Computed values

DFT-r2SCAN gives Mn<sub>3</sub>Fe<sub>5</sub>Co<sub>8</sub> (space group P4/mmm, no. 123) a volumetric mass density of 8.24 g/cm³, a ΔE vs. competing phases of 0 meV atom⁻¹, a cohesion energy of 4.65 eV per atom and a total DOS at the Fermi energy of 0.20 per eV per atom.